formula & case & theory & remark & electronic energy difference E(doublet) − E(quartet) [eV] \\
\hline
gaseous MoOCl & name: chlorooxomolybdenum & PBE0-D3(BJ)//ωB97X-D3(BJ) & the doublet is spin-contaminated, so the true gap may differ much & 0.51 \\
gaseous NiO⁻ & quartet, anion of: nickel monoxide & r2SCAN-D4//ωB97X-D3(BJ) & the doublet is spin-contaminated, so the true gap may differ much; a ground state's spin is unsure & 0.13 \\